Calculated properties

PBE0 run on YBiO2Cl2 in Pmm2 finished: formation enthalpy = -2.27 eV atom⁻¹